DFT-r2SCAN run on Ca₂BN₂H (space group Pnma, no. 62), calculated at 600 K finished: frequency below which heat is carried in 100 nm grains (50%) = 98 cm-1, frequency below which heat is carried in 100 nm grains (90%) = 225 cm-1
HSE06 + spin-orbit coupling run on magnesium chromate (MgCrO₄) (space group Cmcm, no. 63), holes in the valence band finished: Seebeck coefficient at 300 K (doping 1e+18 per cm³) = 622 μV/K, Seebeck coefficient at 300 K (doping 1e+19 per cm³) = 424 μV/K, Seebeck coefficient at 300 K (doping 1e+20 per cm³) = 234 μV/K, Seebeck coefficient at 300 K (doping 1e+21 per cm³) = 97 μV/K